DFT results

θ-Al₂O₃, Al-site vacancy, Al site, CN = 4 (O), d_avg = 1.77 Å, M = 2 μB (q = +1), 3 μB (q = 0); HISS (remark: the spin is unsure; such values missed their lab check); relaxation energy (charge +1, from the geometry of charge 0) 1.96 eV